| compound | symmetry | system | method | remark | result |
|---|---|---|---|---|---|
| Cs3AuO | P63/mmc | - | Boltzmann equation in r2SCAN+rVV10 | - | mean phonon Γ/ω at 300 K (r2SCAN BTE) 11.32 % |
| rhombohedral NaGd4S5 | No. 166 | temperature: 300 | Boltzmann equation in r2SCAN | - | mean phonon Γ/ω at 300 K (r2SCAN BTE) 0.79 %; relative coherence contribution to the lattice thermal conductivity at 300 K (BTE, r2SCAN) 0.97 % |
| cubic HgTe | No. 216 | temperature: 300 | Boltzmann equation in r2SCAN+rVV10 | - | mean phonon Γ/ω at 300 K (r2SCAN BTE) 10.47 % |
| rhombohedral Ca4MnO5 | No. 166 | temperature: 300, grain: 50 | Boltzmann equation in r2SCAN | - | mean phonon Γ/ω at 300 K (r2SCAN BTE) 3.15 %; relative coherence contribution to the lattice thermal conductivity at 300 K (BTE, r2SCAN) 9.68 % |
| rhombohedral SrC2O2N2 | No. 161 | - | Boltzmann equation in r2SCAN | - | mean phonon Γ/ω at 300 K (r2SCAN BTE) 8.86 % |
| rhombohedral ScInSe2 | No. 166 | - | Boltzmann equation in r2SCAN+rVV10 | - | mean phonon Γ/ω at 300 K (r2SCAN BTE) 17.09 % |
| Bi3GaS6 | Cmc21 | - | Boltzmann equation in r2SCAN | - | mean phonon Γ/ω at 300 K (r2SCAN BTE) 11.42 % |
| Y5BiP4 | I4/m | temperature: 300 | Boltzmann equation in r2SCAN+rVV10 | - | mean phonon Γ/ω at 300 K (r2SCAN BTE) 0.84 %; relative coherence contribution to the lattice thermal conductivity at 300 K (BTE, r2SCAN) 1.50 % |
| tetragonal ordered Mg0.2Hg0.8Te | No. 119 | - | Boltzmann equation in r2SCAN+rVV10 | - | mean phonon Γ/ω at 300 K (r2SCAN BTE) 9.79 % |
| tetragonal AgGa2AsSe2 | No. 119 | temperature: 300 | Boltzmann equation in r2SCAN | - | mean phonon Γ/ω at 300 K (r2SCAN BTE) 3.65 % |
| orthorhombic ordered In0.5Al0.5O | No. 33 | temperature: 300 | Boltzmann equation in r2SCAN+rVV10 | - | mean phonon Γ/ω at 300 K (r2SCAN BTE) 11.35 % |
| tetragonal ZnP4 | No. 92 | - | Boltzmann equation in r2SCAN+rVV10 | - | mean phonon Γ/ω at 300 K (r2SCAN BTE) 14.20 % |
| trigonal CaAg2S2 | No. 164 | - | Boltzmann equation in r2SCAN+rVV10 | - | mean phonon Γ/ω at 300 K (r2SCAN BTE) 12.21 % |
| rhombohedral Sn2Te5 | No. 166 | temperature: 300 | Boltzmann equation in r2SCAN+rVV10 | - | mean phonon Γ/ω at 300 K (r2SCAN BTE) 4.98 %; relative coherence contribution to the lattice thermal conductivity at 300 K (BTE, r2SCAN) 17.55 % |
| tetragonal Ca3MgSe4 | No. 123 | - | Boltzmann equation in r2SCAN | - | mean phonon Γ/ω at 300 K (r2SCAN BTE) 21.50 % |
| rhombohedral Y3CrO6 | No. 148 | temperature: 300, grain: 20 | Boltzmann equation in r2SCAN | - | mean phonon Γ/ω at 300 K (r2SCAN BTE) 1.16 %; relative coherence contribution to the lattice thermal conductivity at 300 K (BTE, r2SCAN) 3.14 % |
| rhombohedral Ca3FeRhO6 | No. 167 | temperature: 300 | Boltzmann equation in r2SCAN | - | mean phonon Γ/ω at 300 K (r2SCAN BTE) 3.30 %; relative coherence contribution to the lattice thermal conductivity at 300 K (BTE, r2SCAN) 19.80 % |
| rhombohedral ordered PbTe0.5S0.5 | No. 166 | - | Boltzmann equation in r2SCAN | - | mean phonon Γ/ω at 300 K (r2SCAN BTE) 13.76 % |
| SiBr2Cl | C2/m | - | Boltzmann equation in r2SCAN+rVV10 | relaxed again to an a axis 10% shorter than its try's | mean phonon Γ/ω at 300 K (r2SCAN BTE) 12.65 % |
| CaAl2O4 | P21/c | temperature: 300 | Boltzmann equation in r2SCAN | - | mean phonon Γ/ω at 300 K (r2SCAN BTE) 2.08 %; relative coherence contribution to the lattice thermal conductivity at 300 K (BTE, r2SCAN) 31.61 % |
| tetragonal TlBrF | No. 127 | temperature: 300 | Boltzmann equation in r2SCAN | - | mean phonon Γ/ω at 300 K (r2SCAN BTE) 21.33 % |
| trigonal LiSbTeO6 | No. 163 | - | Boltzmann equation in r2SCAN | - | mean phonon Γ/ω at 300 K (r2SCAN BTE) 11.60 % |
| Ag2GeS3 | Cmc21 | - | Boltzmann equation in r2SCAN | - | mean phonon Γ/ω at 300 K (r2SCAN BTE) 10.82 % |
| monoclinic Hg3SeF4 | No. 9 | - | Boltzmann equation in r2SCAN+rVV10 | - | mean phonon Γ/ω at 300 K (r2SCAN BTE) 11.80 % |
| Zn2NBr | Pna21 | - | Boltzmann equation in r2SCAN | - | mean phonon Γ/ω at 300 K (r2SCAN BTE) 9.90 % |
| trigonal NiSnCl6 | No. 163 | - | Boltzmann equation in r2SCAN+rVV10 | - | mean phonon Γ/ω at 300 K (r2SCAN BTE) 1.66 % |
| tetragonal Ag2CuSbSe4 | No. 82 | temperature: 300 | Boltzmann equation in r2SCAN+rVV10 | - | mean phonon Γ/ω at 300 K (r2SCAN BTE) 12.70 % |
| cubic Sr4Al6O12Se | No. 217 | - | Boltzmann equation in r2SCAN | - | mean phonon Γ/ω at 300 K (r2SCAN BTE) 3.71 % |
| Y4AuTe3 | R-3m | temperature: 300 | Boltzmann equation in r2SCAN+rVV10 | - | mean phonon Γ/ω at 300 K (r2SCAN BTE) 1.49 %; relative coherence contribution to the lattice thermal conductivity at 300 K (BTE, r2SCAN) 6.64 % |
| rhombohedral Si2BP | No. 160 | temperature: 300, grain: 20 | Boltzmann equation in r2SCAN | - | mean phonon Γ/ω at 300 K (r2SCAN BTE) 0.47 %; relative coherence contribution to the lattice thermal conductivity at 300 K (BTE, r2SCAN) 0.12 % |
| In2Te | P-3m1 | - | Boltzmann equation in r2SCAN+rVV10 | - | mean phonon Γ/ω at 300 K (r2SCAN BTE) 6.55 % |
| rhombohedral ordered AgI0.8Cl0.2 | No. 160 | - | Boltzmann equation in r2SCAN | - | mean phonon Γ/ω at 300 K (r2SCAN BTE) 30.40 % |